DFT results

| formula | space group | system | method | remark | defect formation energy [eV] |
|---|---|---|---|---|---|
| Mn4 Si2 Y1 | #65 | neutral manganese-on-silicon antisite (Mn_Si), 28-atom simulation cell, with respect to the elemental phases | DFT (LDA) | doubtful: it includes the strain energy of another functional's geometry | 2.52 |
| Al2 Hf6 N1 | #225 | neutral hydrogen interstitial defect (H_i), 36-atom simulation cell, with respect to the elemental phases | DFT-HSE06 | doubtful: it includes the strain energy of another functional's geometry | -0.54 |
| ordered W0.75Mo0.25Se1.25Te0.75 | #1 | neutral vacant selenium site (Va_Se) (site 2 of 5), 24-atom simulation cell, with respect to the elemental phases | MS2 | doubtful: it includes the strain energy of another functional's geometry | 3.32 |
| Y5BSe4 | I4/m | neutral B vacancy, 40-atom cell, from the pure elements | optB88-vdW | doubtful: it includes the strain energy of another functional's geometry | 2.04 |